Calculated properties

tetragonal CHN, pressurized to 2 GPa by MS-PBEl (remark: doubtful) => orientationally averaged effective hole mass (harmonic average) 2.381 m_e